First-principles data

TaTiMn4B2 (space group Amm2, No. 38) (uniaxial strain ∥ [100]: +1.6%) was studied in SOGGA, where its magnetic moment per atom equals 0.15 μB/atom.

Sc2FeVO6 (space group R3, No. 146) was studied in r²SCAN, where its magnetic moment per atom equals 0.68 μB/atom.